| Crystal | Space group | System | Method | Remark | Result |
|---|---|---|---|---|---|
| gas-phase dissociative ionization e⁻ + SiMe3Et → SiMe2Et⁺ + CH3 + 2 e⁻ | - | - | r²SCAN-D4//ωB97X-D3(BJ) | not checked against measurements | 0 K thermochemical limit for the reaction 9.83 eV |
| InGaZnO₄ in the amorphous phase | - | Zn atom (neighbours O at 1.94, 1.96 and 2.01 Å; H at 1.62 Å; nearest metal Zn at 2.99 Å; 1.62 Å from the defect) at interstitial H (charge -1; as H on metal; nearest metals Zn at 1.6 Å, Zn at 1.8 Å, Ga at 2.6 Å, Zn at 2.7 Å and In at 3.2 Å) | r²SCAN ΔSCF | not checked against measurements; a learned potential made the glass; usually not the lowest form at this charge; without the cell's charged background, about 0.2 eV higher per unit of positive charge | Zn 2p XPS binding energy shift vs. the mean over Zn atoms in the defect-free film -0.49 eV |
| gas-phase dissociative electron attachment e⁻ + GeEtCl2 → GeEtCl⁻ + Cl | - | - | PBE0-D3(BJ)//ωB97X-D3(BJ) | not checked against measurements | 0 K thermochemical limit for the reaction 1.70 eV |
| 3C-SiC | F-43m | Hf on Si's site | DD-RSH-CAM | - | dNN(Hf–C) at q = 0 2.10 angstrom; Δr(Hf) from the lattice site, q = 0 0.01 angstrom |
| dissociation step *(CH₃)₂NNH₂ → *N(CH₃)₂ + *NH₂ on the (111) facet of Rh | - | - | harmonic transition-state theory on RPBE//rev-vdW-DF2 | - | base-10 logarithm of the forward reaction rate constant in s⁻¹ at 200 °C 10.8; base-10 logarithm of the forward reaction rate constant in s⁻¹ at 300 °C 11.2; base-10 logarithm of the forward reaction rate constant in s⁻¹ at 400 °C 11.6; 300 °C reverse rate constant per site at unit coverages, log10(k/s⁻¹) 1.9; base-10 logarithm of the reactive sticking coefficient at 300 °C -4.1 |
| short-circuited Pd(001)/BaTiO₃(001)/Pd(001) capacitor with a tetragonal P4mm film | - | 16 cation planes thick, ending in TiO2 below and BaO above, fcc Pd strained to fit the film, abrupt single-domain model, polarized toward the top interface, reached by spontaneous reversal from the opposite polarity, at the interface that the polarization points toward | r²SCAN+rVV10 | not checked against measurements | distance along the interface normal from the film's last cations to the 1st electrode layer 2.89 angstrom; intralayer buckling of the electrode's 1st layer 0.15 angstrom; net Bader charge on the half of the electrode adjacent to the interface -1.44 e/nm²; mean O Bader charge (outermost O sites of the film) -1.23 e; furthest extent of the film's oxygen beyond its last cation layer towards the electrode -0.14 angstrom |
| the gas-phase dissociative ionization e⁻ + Ni(CO)(PH3) → Ni(PH3) + CO⁺ + 2 e⁻ | - | - | B2GP-PLYP-D3(BJ)//ωB97X-D3(BJ) | not checked against measurements | 0 K thermochemical limit for the reaction 16.50 eV |
| anatase TiO2 with 1 Ca for Ti and 2 Ta for Ti in 16 formula units | - | lowest arrangement found, stress-free, space group P1 | LDA | not checked against measurements | theoretical bandgap energy 2.1 eV |
| two-atom system of uncharged Se and I in free space | - | lowest electronic state found, head-on collision, by centre-of-mass energy | scalar-relativistic ωB97M-V | not checked against measurements | minimum interatomic separation R_min in a collision at 1 eV 1.976 angstrom; minimum interatomic separation R_min in a collision at 3 eV 1.888 angstrom; minimum interatomic separation R_min in a collision at 10 eV 1.714 angstrom; minimum interatomic separation R_min in a collision at 30 eV 1.488 angstrom; minimum interatomic separation R_min in a collision at 100 eV 1.191 angstrom; minimum interatomic separation R_min in a collision at 300 eV 0.925 angstrom |
| o-hafnium dioxide | Pca2₁, orthorhombic | point defect Al_{Hf}, in its lowest form at each charge | r²SCAN | not checked against measurements | minimum principal component of the elastic dipole tensor, charge state -1, Fermi level at the valence band maximum (positive for expansion) -7.5 eV; P2 (principal elastic dipole components ordered P1 ≤ P2 ≤ P3, positive = expansive), q = -1, EF = E_VBM -5.4 eV; P1 in the -1 charge state for EF = Ev (elastic dipole principal values ordered P1 ≥ P2 ≥ P3, positive for dilatation of the crystal) 3.8 eV |
| coherently strained Co on V(100) | - | - | r²SCAN+rVV10 | this method missed its lab check on wetting; the slab's magnetism may be an artefact | energy released per atom on forming the first monolayer from free gas-phase atoms (positive if exothermic) 5.08 eV; energy cost per atom of placing the first monolayer in the second layer, with the substrate's top layer above it -0.07 eV |
| gaseous C2H3Cl | - | name: chloroethylene | B2GP-PLYP-D3(BJ)//ωB97X-D3(BJ) | not checked against measurements; the ion is at best metastable | adiabatic electron affinity (AEA) with the anion as a loose complex of fragments -0.11 eV |
| SiBr on Si-precovered Mo(110) (14.3 Si/nm²) | - | 1.12 nm² cell | rev-vdW-DF2 | - | net atoms-in-molecules (AIM) charge of the adsorbate 0.03 e; work function change upon adsorption, ΔΦ -0.05 eV; ω_max of the adsorbate (harmonic) 466 1/cm |
| short-circuited Au(001)/KNbO₃(001)/Au(001) capacitor with a tetragonal P4mm film | - | 17 cation planes thick, ending in NbO2, fcc Au strained to fit the film, abrupt single-domain model | PBEsol on r²SCAN+rVV10 geometries | the same calculation in HSE06 missed its lab check; sensitive to the k-mesh; carriers spilled into the film in r2SCAN+rVV10, so barriers and fields reflect a pinned band edge, not the interface | electron barrier Φe at the interface with negative bound polarization charge -0.32 eV; Φn (P pointing toward the interface) -0.37 eV; hole barrier Φh at the interface with negative bound polarization charge 1.86 eV; depth of the valence-band maximum below the electrode Fermi level (P toward the interface) 1.91 eV |
| bare W(110) | - | reaction [C2H3O2]* + WCl5 → Cl* + [C2H3O2]WCl4* at a full inhibitor layer of acetic acid (bound by AcOH → C2H3O2* + ½ H2; 7.4 per nm²), 1.48 nm² cell, gas at 10 Pa | transition-state theory on optB88-vdW//r²SCAN+rVV10 | not checked against measurements; from a constrained structure, not a true saddle; the adsorbed precursor is ionized, so this holds only at about one per cell; with estimated vibrations | Arrhenius activation energy referenced to the adsorbed state at 400 °C 4.34 eV; log10(k/s⁻¹) from the adsorbed state at 400 °C -19.9 |
| Pt(111) with adsorbed cyclo-C(CH₂)CHCHCHCH | - | - | rev-vdW-DF2 | - | zero-point energy change on adsorption (ΔZPE) 0.04 eV; net atoms-in-molecules (AIM) charge of the adsorbate 0.15 e; work function shift on adsorption at 1 adsorbate per 1.29 nm² -1.13 eV; ω_max of the adsorbate (harmonic) 3108 1/cm |